First-principles data

At the PBEsol level, Be2HgZnTe2Se2 (Cm) shows a computed band gap of 0.28 eV.
According to HSE06+D3, VTeI (P2₁/m, no. 11) has an atomic volume of 29.1 A^3/atom.
According to HSE06, the V_Ge⁰ defect in GeSiN₂O (Pmm2, no. 25) (40 atoms per supercell, pure elements as reference) has an E_f of 10.10 eV.
At the HSE06 level, a 2D sheet of CoI₃ (R-3, no. 148) (2 ML) shows a computed direct band gap of 1.776 eV.
At the LDA level, the (110) surface of RhCoZnAl (F-43m) (4.1 Å film) shows an E_vac − E_F of 4.63 eV.
According to LDA, a neutral Sc vacancy in ScBi3S6 (P21/m) (40-atom cell, from the pure elements) (remark: doubtful: it includes the strain energy of another functional's geometry) has an E_f of 7.22 eV.
According to HSE06, the Ni₄Si(110) surface (I4/m, no. 87) (d_slab = 15.3 Å) (remark: doubtful: it includes the strain energy of another functional's geometry) has a surface energy per unit area of 2.36 J/m².
According to r2SCAN+rVV10, the Co₂LaAsN(100) surface (Cmcm, no. 63) (d_slab = 7.5 Å) has a density of states within about 0.2 eV of the Fermi energy of 0.512 states/eV per atom, a spin polarization near the Fermi level of -40.57 % and a largest on-site spin moment of 1.403 μ_B.